Computed values

Calculations on a C atom (in a molecule with no bond to the surface; bonded to 4 C) of intact adsorbed tBuCOOH on α-cristobalite SiO2(101) with OSiMe3 and OH coverages of 2.4 and 2.4 nm⁻² (coverage 0.61 per nm²) with HSE06 ΔSCF on r2SCAN+rVV10 geometries (remark: its lab check passed, but had no case like this; one of several forms of this termination; at best metastable, as a reacted form is lower) yield a C 1s BE (vs. E_vac of the adsorbate-free surface, one-point calibration to experiment) of 290.63 eV.